Pt2Ni2Cu5Al (100) surface (C2), 6.3 Å film
functional: HSE06 hybrid DFT
WF: 4.88 eV

orthorhombic PdSn (110) surface, 8.3 Å film
functional: DFT (PBEsol)
WF: 4.41 eV

La2RuFeSi4 (010) surface (Amm2), 6.3 Å film
functional: DFT (PBEsol)
WF: 3.82 eV

TiSe2, (001) film, about 8 Å thick, with Te for the outermost Se
functional: AM05
WF: 4.91 eV

VMo (110) surface (Pm-3m), 6.4 Å film
functional: HISS+SOC
WF: 4.87 eV

LaCu2P2 (100) surface (I4/mmm), 5.8 Å film
functional: r2SCAN meta-GGA
WF: 4.00 eV

LiO3 (010) surface (Imm2), 7.5 Å film
functional: HSE06 hybrid DFT
remark: doubtful
WF: 6.66 eV

Sc2Pd2Ag (100) surface (P4/mbm), 11.0 Å film
functional: DFT (PBEsol)
WF: 3.66 eV

Nb5WMn4 (110) surface (P4/mmm), 8.7 Å film
functional: r2SCAN meta-GGA
remark: doubtful
WF: 4.48 eV

V4SnC2Se (P-6m2), (11-20) surface, 4.6 Å film
functional: HSE06 hybrid DFT
WF: 4.21 eV

Nb4CrSi3, (101)-cut slab, about 9 Å thick, with Ta for the outermost Nb
functional: HISS
WF: 4.23 eV

Zr2PdAl (110) surface (P4/mmm), 10.6 Å film
functional: DFT-LDA
WF: 3.68 eV

ordered Ta0.5Nb1.5C (100) surface (Pmn21), 7.7 Å film
functional: DFT (PBEsol)
WF: 3.52 eV

ZrTe, (110)-cut slab, about 10 Å thick, with S for the outermost Te
functional: DFT (PBEsol)
WF: 3.61 eV

Sc3Pt3CuGe2 (P-62m), (10-10) surface, 17.0 Å film
functional: r2SCAN+SOC
WF: 3.94 eV

ZrCd (P4/nmm), (110) surface, 4.3 Å film
functional: DFT (PBEsol)
WF: 3.82 eV

PtGeSb (001) surface (P21/c), 5.8 Å film
functional: HSE06 hybrid DFT
remark: doubtful
WF: 4.44 eV

Ir8Cu (100) surface (I4/mmm), 16.2 Å film
functional: DFT (PBEsol)
WF: 5.01 eV

Zr3Te (110) surface (P4/mmm), 5.2 Å film
functional: DFT (PBEsol)
WF: 3.82 eV

NbCo3 (0001) surface (R-3m), 20.5 Å film
functional: r2SCAN meta-GGA
remark: doubtful
WF: 4.89 eV

HfTa2N (100) surface (P4/nmm), 4.9 Å film
functional: HSE06 hybrid DFT
WF: 3.41 eV

Pd6Cu5Ge, (010)-cut slab, about 13 Å thick (on the ordered crystal's own axes), with Pt for the outermost Cu
functional: DFT-LDA
WF: 5.79 eV

Sc3GaO (110) surface (Cmcm), 6.4 Å film
functional: DFT (PBEsol)
WF: 3.16 eV

PaO2 (110) surface (Fm-3m), 9.5 Å film
functional: r2SCAN+SOC
WF: 2.15 eV

MgPt5Ag2 (100) surface (I4/mmm), 3.9 Å film
functional: r2SCAN meta-GGA
WF: 4.88 eV

Ir (0001) surface (P63/mmc), 4.4 Å film
functional: WC
WF: 5.54 eV
observed: Ir (Fm-3m): work function = 5.67 eV (one particular crystal face)

Ag7Al3 (110) surface (Pmm2), 7.1 Å film
functional: DFT (PBEsol)
WF: 4.57 eV

La6AgIn5, (010)-cut slab, about 8 Å thick ({110} on the underlying cubic axes), with Al for the outermost In
functional: WC
WF: 2.88 eV

MgRu2Sn2 (100) surface (P4/mbm), 11.2 Å film
functional: DFT (PBEsol)
WF: 4.48 eV

hexagonal Sm2O3 (0001) surface (P-3m1), 5.8 Å film
functional: r2SCAN meta-GGA
WF: 4.80 eV
observed: Sm2O3 (phase not stated): work function = 2.8 eV (thermionic)

VNiGa (10-10) surface (P63/mmc), 10.7 Å film
functional: DFT (PBEsol)
WF: 5.12 eV

Ag3Cu (110) surface (P4/mmm), 6.0 Å film
functional: HSE06 hybrid DFT
WF: 4.12 eV